Simulation summary

r2SCAN+U gives magnesium cobalt chromium oxide (Mg₃₀CoCrO₃₂) (space group P4/mmm) a density of states effective mass for electrons of 9.1 m_e, an effective density of states for electrons at T = 300 K of 6.9e+20 per cm³, an energy offset of the next same-spin conduction band of 0.08 eV, an energy separation to the opposite-spin conduction band minimum of 0.75 eV, a hole DOS mass m_dh of 23 m_e and an effective density of states for holes at T = 300 K of 2.9e+21 per cm³.